Computed values

trigonal SnPt4S3Se7 (space group P3m1), under biaxial strain of -2.25% in the (0001) plane, other dimensions fixed; GFN1-xTB (tight binding) (remark: doubtful: the gap is so narrow that the bands may be crossed or inverted); calculated energy band gap: 0.09 eV
B19 MoRh, -2.4% [100] uniaxial strain; r2SCAN; calculated energy band gap: 0.00 eV [experiment: unstrained MoRh (phase not stated): band gap 0 eV (a metal, no gap)]
trigonal InGa4AlN6 (space group P3); r2SCAN; calculated energy band gap: 2.19 eV
tetragonal CoRuCuAl2 (space group P4mm); PBEsol; DOS within ~0.2 eV of EF: 0.706 states/eV per atom